First-principles data

Tm-doped m-Hf₀.₅Zr₀.₅O₂ (P21/c), 18.8 cat% Tm, with 4.69% compensating O vacancies, relaxed lattice parameters and positions (zero stress), one Hf₁₃Zr₁₃Tm₆O₆₁ SQS, no configurational averaging
functional: DFT-LDA
remark: not checked against measurements
smallest of the three pseudocubic lattice parameters: 5.132 Å
pseudocubic lattice parameter bpc, with apc ≤ bpc ≤ cpc: 5.164 Å
largest of the three pseudocubic cell lengths: 5.267 Å

zincite (zinc(II) oxide), zinc vacancy, charge +1, spin 3/2, about C3v symmetry, nucleus: O with 3 Zn at 1.91 Å, 3.41 Å from the atom with the most spin
functional: PBEsol on HSE06 geometries
isotropic hyperfine parameter a for ¹⁷O: -3.92 MHz
anisotropic ¹⁷O hyperfine coupling constant b (A∥ = a + 2b): -6.33 MHz
¹⁷O nuclear quadrupole coupling e²Qq/h: 0.84 MHz
N↑ − N↓ in the atom's Voronoi cell: 0.175 electrons